Pb3S2Te (Cmmm, #65) | r2SCAN+rVV10 | energy relative to the I4/mmm order: 6.460 meV/atom
ZnCd2F2Br4 (Pmmm) | r²SCAN | energy relative to the I4/mmm order: -10.96 meV/atom
Hf2Ag (Cmcm) | DFT-LDA (remark: doubtful: it includes the strain energy of another functional's geometry) | energy relative to the I4/mmm order: 164.2 meV/atom
InSc2YN4 (Cmme, #67) | GGA-PBE (remark: doubtful: it includes the strain energy of another functional's geometry) | energy relative to the I4/mmm order: -23.10 meV/atom
Pd2Pt (Cmmm, #65) | EAM (force field) | energy relative to the I4/mmm order: 17.55 meV/atom
Ti2ZrN3 (Cmmm, #65) | MS2 (remark: doubtful: it includes the strain energy of another functional's geometry) | energy relative to the I4/mmm order: 7.346 meV/atom
Ni2Fe (Cmmm, #65) | SevenNet-0 (machine-learned potential) | energy relative to the I4/mmm order: -42.94 meV/atom
NiCo2Si6 (Cmcm, #63) | GFN1-xTB (tight binding) | energy relative to the I4/mmm order: -1.750 meV/atom
Hf3CN2 (Cmcm, #63) | WC (remark: doubtful: it includes the strain energy of another functional's geometry) | energy relative to the I4/mmm order: -4.841 meV/atom